DFT results

RuPtNiAl$_3$ (P4mm) was studied in PET-OMat-S (machine-learned potential), where its ΔE$_f$ equals -0.80 eV per atom.

Within PBEsol, a neutral Ag vacancy defect in Ca$_3$PdAg$_2$ (P4/mmm) (vs. pure elements, 24 atoms/cell) is found to have a defect formation enthalpy ΔH$_f$ of 0.72 eV.

Within HSEsol, a neutral Ge antisite on the Ru site in LaRu$_2$GeP (I4mm) (supercell size: 25 atoms) is found to have an electronic density of states near the Fermi level (within about 0.4 eV) of 0.381 states/eV per atom.

A nanosheet of Hf$_2$Zr$_2$VSe$_{10}$ (C2/m) (2-layer) was studied in r2SCAN, where its net spin moment equals 0.07 μB per atom.

A neutral P-on-Ag antisite in a sheet of Ag2CdP2S6 (33-atom cell) was studied in HISS (remark: doubtful), where its ionization energy equals 6.20 eV.

The (11$\bar{2}$0) facet of Sc$_4$NiCu$_2$Ga (R$\bar{3}$m) (11.4 Å slab) was studied in r2SCAN, where its computed band gap equals 0.00 eV.

Within BEEF-vdW, the (110) surface of Y4RuCu3 (P4/mmm) (9.6 Å film) is found to have a computed band gap of 0.00 eV.

Ga incorporated on the B sublattice in LiSrBO$_3$ (P2$_1$/c) (site fraction 1/4) was studied in HSE06, where its unit-cell edge length a equals 6.838 Å, its b equals 6.651 Å, its lattice parameter c equals 8.181 Å, its mean dopant-site bond length (CN = 3) equals 1.758 Å and its lattice volume change on a per-atom basis equals 7.124 %.

LiFeTi2O6 (R3) was studied in r2SCAN (remark: not the ground state), where its unit-cell edge length a equals 5.030 Å and its lattice parameter c equals 13.75 Å.

A neutral Hf vacancy (next to 3 C and 1 N) in Hf2CN (R3m) (28-atom cell, from the pure elements) was studied in r2SCAN+D3(BJ)-ATM, where its defect formation enthalpy ΔH$_f$ equals 5.68 eV.

Within MACE-MPA-0 (machine-learned potential), Ti incorporated on the Ta sublattice in TaMn$_2$Ga (P4/mmm) (site fraction 1/8) (remark: doubtful: it relaxed to a cell whose proportions differ from the given one's by over 8%) is found to have an energy of substitution of -0.26 eV.

A neutral Pd vacancy defect in Pd$_3$AuP$_8$ (R$\bar{3}$) (supercell size: 24 atoms) was studied in BEEF-vdW, where its electronic density of states near the Fermi level (within about 0.4 eV) equals 0.374 states/eV per atom.